cubic zirconium nitride (ZrN) (No. 225), zinc diffusing by the vacancy mechanism, N-site substitutional–vacancy pair, vacancy also on the N site; DFT-r2SCAN; net atomic charge of Zn from Bader analysis, lowest-energy state: -1.56 e; local magnetic moment on Zn in the most stable configuration: 0.0 μ_B; relaxation volume in the lowest-energy state: 12.7 Å3; minimum Zn-Zr distance in the ground state: 2.42 Å